{"formula": "monoclinic zirconia", "sg": "P2₁/c", "case": "O self-interstitial neighboring a Nb substitutional on Zr, charge 0, spin 1/2, about C1 symmetry, nucleus: Zr with 8 O at 2.05 to 2.38 Å, 2.19 Å from the atom with the most spin", "xc": "PBEsol on HSE06 geometries", "remark": "this charge is never the stable one; the isotropic part is numerically unsure by about 3 MHz; the isotropic part lacks core polarization", "isotropic ⁹¹Zr HFCC [MHz]": 10.6}
{"formula": "ordered Hf₀.₅Zr₀.₅O₂", "sg": "Pc", "case": "O-site vacancy neighboring a W substitutional on Hf, polar orthorhombic phase, Hf and Zr in alternate (001) planes, charge +3, spin 1/2, on the O site with 2 Hf and 2 Zr at a mean 2.19 Å, about C1 symmetry, nucleus: Zr with 7 O at 2.03 to 2.32 Å, 3.4 Å from the atom with the most spin", "xc": "r²SCAN on HSE06 geometries", "remark": "hardly checked against measurements for such a metal; the isotropic part is numerically unsure by about 3 MHz; the isotropic part lacks core polarization; in a test radical the isotropic part was over 25% off the all-electron value", "isotropic ⁹¹Zr HFCC [MHz]": -22.8}